DFT results

According to SevenNet-0 (machine-learned potential), hexagonal Ti<sub>3</sub>Co<sub>3</sub>GeSi<sub>2</sub> (No. 174) has a shear modulus (Hill average) of 51.25 GPa, a Young's modulus (Hill average) of 139.5 GPa, an elastic constant C11 of 219.8 GPa, an elastic constant C12 of 127.8 GPa, an elastic constant C13 of 145.3 GPa and an elastic constant C33 of 229.5 GPa.
At the DFT-PBEsol level, MgSnN2 (R3m) shows a shear modulus (Hill average) of 55.49 GPa, a Young's modulus (Hill average) of 144.6 GPa, an elastic constant C11 of 228.1 GPa, an elastic constant C12 of 86.91 GPa, an elastic constant C13 of 60.36 GPa and an elastic constant C33 of 230.8 GPa.